Formula; Case; Theory; Remark; E_ads − E_ads(clean surface), positive if weaker [eV]
NO adsorbate on Rh(111) precovered with acetylacetonate (acac) at an areal density of 1.9 nm⁻²; 1.57 nm² cell, acac: acetylacetonate; optB88-vdW//rev-vdW-DF2; "the same calculation in rev-vdW-DF2 missed its lab check on clean surfaces; the clean surface's cell may differ in width"; -0.10
TaCl5 adsorbed on Si-terminated TaSi2(10-12) precovered with 3.9 N(CH3)2 per nm²; 1.53 nm² cell; r²SCAN+rVV10//rev-vdW-DF2; "the same calculation in rev-vdW-DF2 missed its lab check on clean surfaces; it binds differently on the clean surface"; 1.15